Task: estimate the derived from HSE06, and from the study of self-trapping (r2SCAN, with the carrier's self-interaction removed), with any spin-orbit correction result for orthorhombic Cs3Cu2Cl5 (Pnma).
Answer: calculated Eg (incl. any SOC shift) − STH level depth 2.54 eV

Q: What does derived from HSE06, and from the study of self-trapping (r2SCAN, with the carrier's self-interaction removed), with any spin-orbit correction give for K2Ge2O5 (P21/c)?
A: The calculated Eg (incl. any SOC shift) − STH level depth is 2.74 eV.

Q: What does derived from HSE06, and from the study of self-trapping (r2SCAN, with the carrier's self-interaction removed), with any spin-orbit correction give for orthorhombic V2TeO7 (P2_12_12_1)?
A: The calculated Eg (incl. any SOC shift) − STH level depth is 1.15 eV.

Task: estimate the derived from HSE06, and from the study of self-trapping (r2SCAN+rVV10, with the carrier's self-interaction removed), with any spin-orbit correction result for tetragonal BaCN2.
Answer: calculated Eg (incl. any SOC shift) − STH level depth 3.05 eV

Task: estimate the derived from HSE06, and from the study of self-trapping (r2SCAN, with the carrier's self-interaction removed), with any spin-orbit correction result for triclinic Bi16GeSi11O47(O2) (P1).
Answer: calculated Eg (incl. any SOC shift) − STH level depth 1.57 eV

Task: estimate the derived from HSE06, and from the study of self-trapping (r2SCAN+rVV10, with the carrier's self-interaction removed), with any spin-orbit correction result for orthorhombic Ge2ClF3 (P2_12_12_1).
Answer: calculated Eg (incl. any SOC shift) − STH level depth 1.84 eV

Task: estimate the derived from HSE06, and from the study of self-trapping (r2SCAN, with the carrier's self-interaction removed), with any spin-orbit correction result for monoclinic Rb2Hf2O5 (C2/m).
Answer: calculated Eg (incl. any SOC shift) − STH level depth 3.25 eV

Task: estimate the derived from HSE06, and from the study of self-trapping (r2SCAN+rVV10, with the carrier's self-interaction removed), with any spin-orbit correction result for monoclinic Ga(OH)2Cl (C2/c).
Answer: calculated Eg (incl. any SOC shift) − STH level depth 3.34 eV